Simulation summary

NaTiSe2 [R-3m], using the NaTiS2 cell parameters | PBE | DOS within ~0.2 eV of EF: 0.580 states/eV per atom | average vF: 3.302 10⁵ m/s
Pt2GeSi [P4/mmm] | r2SCAN | volume: 15.5 Å³/atom
AlTi [P63/mmc] | PBEsol | DOS within ~0.2 eV of EF: 1.171 states/eV per atom | average vF: 3.055 10⁵ m/s | polycrystalline shear modulus in the Voigt-Reuss-Hill approximation: 44.59 GPa | Hill-averaged Young's modulus: 118.0 GPa | elastic stiffness coefficient c11: 139.0 GPa | elastic stiffness coefficient c12: 98.36 GPa [measured: AlTi (γ, P4/mmm): shear modulus 75.7 GPa (298 K), Young's modulus 175 GPa]
InSbNAs [P3m1], using the InGaNAs cell parameters | LDA (remark: doubtful) | average vF: 6.072 10⁵ m/s